[DFT-LDA] aluminum monoselenide (AlSe) (Fm3̄m): enthalpy of formation = -0.49 eV atom⁻¹
[SG4] intermetallic Ca₂CuZn₃ (R3̄m): enthalpy of formation = -0.19 eV atom⁻¹
[MACE-MPA-0 (machine-learned potential)] tristrontium aluminate (Sr₃Al₂O₆) (I4/mmm): enthalpy of formation = -3.04 eV atom⁻¹ [experiment: Sr3Al2O6 (Pa-3): formation enthalpy -844.79 kcal/mol, or -3.3303 eV/atom (298 K)]
[DFT (PBEsol)] intermetallic LaPtAuIn (R3m): enthalpy of formation = -0.75 eV atom⁻¹